Computed values

With r2SCAN+rVV10, we obtain for a surface Si atom (bonded to O, Si and Ge, and to F of the adsorbate; 1.5 Å below the adsorbate-free surface's top heavy atom) beside reacted XeF2 (split into Xe (with no bond to the surface), F (on Ge) and F (on Si)) on (OH + H)/Si0.5Ge0.5(100) (Si–OH and Ge–H on each dimer, alternate sides of the row) (coverage 0.82 per nm²) (remark: one random arrangement of the alloy; other products may be lower) a bond length Si-O of 1.64 Å, a bond length Si-Si of 2.35 Å, a bond length Si-Ge of 2.37 Å and a bond length Si-F (to the adsorbate) of 1.61 Å.